Task: estimate the DFT (PBEsol) result for the band of the Si-O stretch of OH bonded to Hf and Si (one mode per cell) at the reacting site after the step O-H* + O-Hf(OMe)3* → (O)2Hf(OMe)2* + MeOH (earlier: Hf(OMe)4 monomer binds at O-H and loses OMe as MeOH) on amorphous SiO2 with 4.1 OH/nm² (1.5 nm² cell) (remark: such values missed their lab check in r2SCAN+rVV10; one small patch, and a learned potential made the glass; the product may have lower forms).
Answer: harmonic wavenumber 804 cm^-1

Task: estimate the ωB97M-V/SMD//B3LYP-D4 result for the silicon nitride wet-etch step in which H2O cleaves the Si-N bond of the model cluster Si(OH)3-NHSiH3 in aqueous solution (4 further explicit waters, in pure water, associative path) (remark: this method missed its lab check; the change with temperature is unreliable; ωB97M-V's Si-N barriers are far below those from measured etch rates).
Answer: Gibbs free energy barrier at 80 °C (largest rise from the reactants or any preceding minimum) 99.9 kJ mol⁻¹, log10(k_Eyring/s⁻¹) per bond at 80 °C in pure water -1.9, Gibbs free energy barrier at 160 °C (largest rise from the reactants or any preceding minimum) 117.5 kJ mol⁻¹ and log10(k_Eyring/s⁻¹) per bond at 160 °C in pure water -1.2

Q: What does PBEsol on HSE06 geometries give for a defect pair of the nitrogen interstitial and carbon-site sulfur (N_i–S_C) in 4H-CSi (space group P63mc) (4H polytype, charge 0, spin 1/2, on the hexagonal site of C, about C1 symmetry, nucleus: S with 1 N at 1.59 Å and 3 Si at 2.07 to 2.37 Å, part of the defect, 2.14 Å from the atom with the most spin) (remark: this charge is never the stable one)?
A: The ³³S NQCC is -30.8 MHz and the net spin within the atom's Voronoi cell is 0.022 electrons.

Task: estimate the rev-vdW-DF2 result for the reaction Si3H8* → SiH3SiHSiH3* + H* on Ru/Si-terminated CsCl-type RuSi(110) precovered with 7.2 Cl per nm² (0.97 nm² cell) (remark: this method missed its lab check on clean surfaces' barriers; the surface itself rearranges; the layer rearranges into a higher form than its reference, and a lower one may exist; an adsorbate has partly split; an adsorbed state may be short-lived; the barrier may be too high, as the path starts above the reactants' lowest state).
Answer: reverse activation energy relative to the separately adsorbed products 0.73 eV

Q: What does HSE06 hybrid DFT give for aluminum-site magnesium (Mg_Al) in theta-Al2O3 (charge 0, spin 1/2, on the Al site with 6 O at a mean 1.93 Å, about C1 symmetry, nucleus: O with 2 Al at 1.72 to 1.73 Å and 1 Mg at 1.96 Å, 2.85 Å from the atom with the most spin) (remark: HSE06, which gave the structure, may spread the hole too far)?
A: The ¹⁷O isotropic hyperfine coupling constant is -5.39 MHz, the anisotropic part b of the ¹⁷O hyperfine interaction (A∥ = a_iso + 2b) is -6.06 MHz, the electric quadrupole interaction constant eQV_zz/h of O-17 is 3.00 MHz, the ηQ is 0.31, the net spin within the atom's Voronoi cell is 0.033 electrons and the net s-electron spin within the atom's projector augmented-wave sphere is 0.001 electrons.

Q: What does r²SCAN with semicore states give for an O atom (bonded to 2 In and 1 Ga at 1.88 to 2.13 Å) in amorphous indium-gallium oxide (2:1 In:Ga) (defect-free, quenched sample 6) (remark: such values missed their lab check; a learned potential made the glass)?
A: The ¹⁷O QCC (C_Q) is 3.77 MHz.

Q: What does r²SCAN molecular dynamics give for the recoil ejection of O from the surface of monoclinic ZrO2(001), bare and reconstructed (kick along the outward normal to the O atom, which has 3 O-Zr bonds to the surface and lies 1.62 Å below the highest atom, 1.07 nm² cell at 0 K, one trajectory after a recoil of 12.44 eV)?
A: The force on O at 4.45 fs (positive back toward the surface) is 2.20 eV/Å, the force on O at 9.11 fs (positive back toward the surface) is 3.27 eV/Å, the force on O at 13.29 fs (positive back toward the surface) is 4.60 eV/Å, the force on O at 19.02 fs (positive back toward the surface) is 4.74 eV/Å, the force on O at 25.66 fs (positive back toward the surface) is 2.63 eV/Å and the force on O at 31.9 fs (positive back toward the surface) is 2.46 eV/Å.

Q: What does PBEsol ΔSCF on r²SCAN+rVV10 geometries give for a surface O atom (bonded to 2 Ga, and to Ga of the adsorbate; 1.7 Å below the adsorbate-free surface's top heavy atom; one of 2 alike) beside the adsorbed product of the step O-H* + O-GaEt2* → (O)2GaEt* + C2H6 (earlier: GaEt3 binds at O-H and loses Et as C2H6) on hydroxyl-covered β-Ga2O3(010) slab with 5.8 terminal and 5.8 bridging OH per nm² of surface (coverage 0.73 per nm²) (remark: its lab check passed, but had no case like this; the product may have lower forms)?
A: The O 1s binding energy (referenced to the vacuum level of the adsorbate-free surface, calibrated to one measured line) is 535.65 eV and the O 1s relative binding energy (substrate line set to zero) is -0.12 eV.

Task: estimate the DFT (PBEsol) result for the band of the bend of OH bonded to Ga and In (the higher in wavenumber of 2 such; one mode per cell) at the reacting site before the step O-ZrCl3* + H2O → O-ZrCl2(OH)* + HCl (earlier: ZrCl4 binds at O-H and loses Cl as HCl) on amorphous InGaZnO4 with 6.9 OH per nm² (1.2 nm² cell) (remark: such values missed their lab check in r2SCAN+rVV10; one small patch, and a learned potential made the glass; other bonds also changed, which the equation doesn't show).
Answer: harmonic wavenumber 1105 cm^-1

Q: What does HSE06 hybrid DFT give for a Si dangling bond (backed by two O and one Ge) near the interface of SiO2 on Ge(001) (1.1 Å into the amorphous SiO2 from interface 2, total charge +1, reaction: Si-H → bare Si + H in a nearby bond) (remark: one path at one site in one model; a route with other bond changes is lower; more than one step, with one saddle converged; this method missed its lab check)?
A: The transition-state energy relative to the neutral passivated site and a hole at the Ge valence-band maximum is 2.54 eV.

Q: What does LAK on r²SCAN geometries give for an O atom (bonded to 2 In and 1 Ga at 1.87 to 2.37 Å) in amorphous indium gallium zinc oxide with an atomic ratio of In:Ga:Zn = 3:2:1 (defect-free, quenched sample 6) (remark: such values missed their lab check; a learned potential made the glass)?
A: The ¹⁷O QCC (C_Q) is 3.83 MHz.

Task: estimate the PBEsol ΔSCF on HSE06 geometries result for an N atom (bonded to 3 Si at 1.75 to 1.77 Å; 3.6 Å from the defect's centre; 0.9 Å into the 4H-SiC from the interface) at interstitial H (charge -1; 3.8 Å into the 4H-SiC from the interface) in a stack of SiO2/4H-SiC(11-20) structure after nitridation (remark: atoms' shifts narrowly missed their lab check; one small model of the interface).
Answer: ΔBE (N 1s, same atom, with defect minus without) -0.45 eV, N 1s chemical shift due to initial-state effects, relative to the same atom in the defect-free system -0.44 eV and final-state component of the N 1s CLS vs. the same atom in the defect-free cell -0.01 eV

Task: estimate the transition-state theory on r²SCAN+rVV10 result for an individual H atom on the (100) surface of W (remark: this method missed its lab check on barriers; the slab's magnetism may be an artefact).
Answer: single-path hopping rate in the most favorable direction at 25 °C 4.2e+06 s⁻¹, single-path hopping rate in the most favorable direction at 100 °C 9.4e+07 s⁻¹, single-path hopping rate in the most favorable direction at 250 °C 3.5e+09 s⁻¹ and single-path hopping rate in the most favorable direction at 400 °C 2.7e+10 s⁻¹

Task: estimate the PBEsol with a finer k-mesh on r²SCAN+rVV10 geometries result for a wurtzite Ga0.67Sc0.33N(0001) capacitor with short-circuited Ir(111) electrodes (8 cation planes thick, ordered alloy with zigzag chains of the rarer cation, fcc Ir strained to fit the film, abrupt single-domain model) (remark: the same calculation in r2SCAN+rVV10 missed its lab check; includes any change in the interface's bonding).
Answer: Φn(P away from electrode) − Φn(P toward electrode) -0.50 eV

Q: What does r²SCAN+rVV10 give for zinc and germanium co-doped AlN, hexagonal BN-like polymorph with planarity enforced, 12.5% and 12.5% of cation sites respectively (stress-free, one quasi-random Al36Zn6Ge6N48 cell)?
A: The effective CN of Al is 4.4, the mean Al bond length is 1.939 angstrom, the effective CN of Ge is 4.4, the mean Ge bond length is 1.920 angstrom, the effective CN of Zn is 4.5 and the mean Zn bond length is 2.058 angstrom.

Task: estimate the optB88-vdW//rev-vdW-DF2 result for the reaction HCOOH* → HCO* + OH* on Ru(0001) precovered with 2.5 acac per nm² (1.59 nm² cell, acac: acetylacetonate) (remark: the same calculation in rev-vdW-DF2 missed its lab check on clean surfaces' barriers; any barrier to entering the layer is left out).
Answer: transition-state energy referenced to the vapour-phase reactant -0.68 eV

Task: estimate the optB88-vdW on rev-vdW-DF2 geometries result for an ordered monolayer of the alkene C10H20 (C-H* + R-CH=CH2 → C-CH2CH2R*, R = octyl) on diamond(111) surface whose top C atoms each carry one H (5.21 molecules per nm², 2 per cell) (remark: this kind of calculation missed its lab check; such changes were mostly too negative).
Answer: Φ_coated − Φ_uncoated (step in E_vac at zero band bending) -0.40 eV

Q: What does r²SCAN+rVV10 give for a near-interface V_Mo in a-SiO2/1L MoS2 (3.1 Å into the monolayer MoS2 from interface 2, at a site bonded to 6 S, Fermi level at the VBM of monolayer MoS2, against bcc Mo) (remark: one site in one model; the carrier is trapped on other atoms nearby; not checked against measurements)?
A: The defect formation energy in charge state -1 is 8.23 eV.

Task: estimate the RPBE//r²SCAN+rVV10 result for the removal of one surface atom as MoBr5(g) on Mo(100) surface carrying 15.2 adsorbed bromine atoms per nm², with no termination before adsorption (0.79 nm² cell) (remark: not checked against measurements; a rebuilt layer, which a real surface needn't reach; an upper bound; its electronic state is in doubt; r2SCAN+rVV10's magnetism here may be an artefact).
Answer: E_removal (easiest site found, any ligands from the surface) -0.44 eV

Q: What does rev-vdW-DF2 give for the reaction TiCpCl3(g) + Si3H8(g) → TiSi2(s) + CpH(g) + SiCl2(g) + 3 H2(g) + HCl(g) (remark: this method missed its lab check, putting depositions too far uphill)?
A: The reaction energy from total electronic energies is 2.42 eV, the Gibbs free energy of reaction at 200 °C and 1 bar partial pressure of each gas is 0.06 eV, the Gibbs free energy of reaction at 300 °C and 1 bar partial pressure of each gas is -0.39 eV and the Gibbs free energy of reaction at 400 °C and 1 bar partial pressure of each gas is -0.83 eV.

Q: What does optB88-vdW//rev-vdW-DF2 give for the reaction AlHI* → AlH* + I* on Al-terminated D023-ZrAl3(110) (remark: the same calculation in rev-vdW-DF2 missed its lab check)?
A: The activation barrier relative to the adsorbed reactant is 0.06 eV.

Q: What does ωB97M-V/C-PCM//B3LYP-D4 with no outer waters give for the aqueous equilibrium [Mn(SO4)(H2O)5] + SO4²⁻ ⇌ [Mn(SO4)2(H2O)4]²⁻ + H2O (ligand, in any protonation state: sulfate) (remark: the same calculation in ωB97M-V/SMD missed its lab check)?
A: The log10 of the stability constant at 25 °C is 11.6.

Q: What does HSE06 ΔSCF on r²SCAN geometries give for a Zn atom (neighbours O at 1.87, 1.94, 1.97 and 2.03 Å; nearest metal Zn at 2.77 Å; 3.44 Å from the defect) at an O vacancy (charge +2; the missing O was bonded to 1 In and 3 Zn; nearest metals Zn at 1.9 Å, Zn at 2.1 Å, In at 2.5 Å, Zn at 2.6 Å and Zn at 3.1 Å) in amorphous indium gallium zinc oxide with an atomic ratio of In:Ga:Zn = 2:1:3 (remark: not checked against measurements; a learned potential made the glass; without the cell's charged background, about 0.2 eV higher per unit of positive charge)?
A: The Zn 2p BE shift vs. mean Zn BE of the defect-free film is -0.39 eV.

Task: estimate the DD-PBE0 on HSE06 geometries result for gallium-site tungsten (W_Ga) in gallium nitride GaN (charge +2, spin 1/2, about Cs symmetry).
Answer: total net spin on gallium atoms 0.11 electrons, total net spin on nitrogen atoms 0.20 electrons and total net spin on tungsten atoms 0.69 electrons